First-principles data

Compound; System; Theory; Remark; Log10 of the net rate per site in s⁻¹, ignoring competing reactions (150 °C); Log10 of the net rate per site in s⁻¹, ignoring competing reactions (250 °C); Log10 of the net rate per site in s⁻¹, ignoring competing reactions (350 °C)
a-SiO₂ slab with 4.1 surface OH per nm²; "reaction O-H* + Ru(PhEt)(Et-chd) → O-Ru(PhEt)(Et-chd·H)* (Ru(PhEt)(Et-chd) = (1-ethyl-1,4-cyclohexadiene)(ethylbenzene)ruthenium) at a full inhibitor layer of bis(dimethylamino)dimethylsilane (bound by SiMe2(NMe2)2 + H* → SiC4H12N* + C2H7N; 2.1 per nm²), at a gas pressure of 10 Pa, in a 1.45 nm² simulation cell"; transition-state theory on r2SCAN+rVV10; "not checked against measurements; a structure isn't fully relaxed; from a constrained structure, not a true saddle; includes a rearrangement of the surface; one patch of a glass that a learned potential made; the final products' energy is unknown; the slab has a lower form; with estimated vibrations"; -39.6; -32.4; -27.6